Calculated properties

At the LAK on r2SCAN geometries level, an In atom (neighbours O at 2.08, 2.12, 2.22 and 2.55 Å; H at 1.73 Å; nearest metal Zn at 3.09 Å; 1.73 Å from the defect) at an O vacancy holding two H (charge 0; as two H on metals; the missing O was bonded to 1 In, 1 Ga and 1 Zn; nearest metals Zn at 2.1 Å, In at 2.1 Å, Zn at 2.7 Å, Ga at 3.0 Å and Ga at 3.1 Å) in a-InGaZnO<sub>4</sub> model prepared by cooling at 3 K/ps (remark: such values missed their lab check, which had only other elements; a learned potential made the glass) shows a C_Q(¹¹⁵In) of 320 MHz and an EFG tensor asymmetry of 0.62.